* K2Cd(CN)4 (Fd-3m): LAK isotropic shear modulus 1.72 GPa, orientation-averaged Young's modulus 5.04 GPa, Poisson's ratio (polycrystalline average) 0.462, C11 26.8 GPa, C12 19.7 GPa, C13 19.7 GPa
* zircon-type ErPO4: vdW-DF3-opt2 length of lattice vector a 6.840 angstrom, c 5.998 angstrom; vs experimental value: a = 6.863, c = 6.007 Å (zircon)
* rock-salt YN (Fm-3m): revPBE+D3 formation energy -1.84 eV per atom; vs experimental value: formation enthalpy = -71.5 kcal/mol (fcc, 298 K)
* MnV2O4 (Fd-3m): GGA-PBEsol C33 233 GPa, C44 34.9 GPa, C66 34.9 GPa